First-principles data

r²SCAN gives Nb3Fe2Pd [P4/mmm] (remark: doubtful: the cells may be in different spin or electronic states, so their differences needn't come from the stated change) a highest phonon frequency at q = 0 for the cell used in the calculation of 262.5 cm^-1. N12 predicts that TlCu3O2 [P2] has a ΔE_f of -0.39 eV per atom. GGA-PBEsol predicts that Zr2Se [P-3m1] (on the lattice of Zr2S) has a computed VBM–CBM gap of 0.00 eV. AM05 gives PdBaAs [P-6m2, hexagonal] a volume per atom of 25.6 Å³/atom.